DFT results

ordered Sn$_{0.5}$Si$_{0.5}$O$_{2}$ (I4$_{1}$/amd), (110) surface, 9.3 Å film by HSE06@PBE -> ionization energy 9.25 eV
Al4SbAs3 (P-43m), neutral Sb vacancy, 32-atom cell, from the pure elements by DFT-PBE -> defect formation energy 3.41 eV
ordered ZnSe$_{0.25}$Te$_{0.75}$ (Amm2) by DFT-PBEsol -> bulk modulus 53 GPa
RhTe$_{2}$ (Pnnm), (100) surface, 10.8 Å film by DFT-PBEsol -> work function 4.65 eV
MoTaS$_{2}$Se$_{2}$ (P3m1), Nb substituting for Ta (Nb$_{Ta}$), 1 in 4 by PET-OMAD-S (machine-learned potential) (remark: doubtful: it includes the strain energy of another functional's geometry) -> substitution energy -0.09 eV
GaIn$_{2}$PAs$_{2}$ (P3m1), neutral As interstitial (As$_{i}$), 24-atom cell, from the pure elements by DFT-PBE (remark: doubtful) -> defect formation energy 2.12 eV
ordered Mg$_{0.5}$Zn$_{0.5}$O (P3m1), (11-20) surface, 8.2 Å film by DFT-PBEsol -> electron affinity 3.67 eV
AuCuSb (Pmm2), (010) surface, 6.3 Å film by DFT-PBEsol -> density of states within about 0.2 eV of the Fermi level 0.530 states/eV per atom